Calculated properties

Q: What does r2SCAN+rVV10 give for SnPtLa₃(101) [Pnma]?
A: The specific surface energy is 0.97 J/m².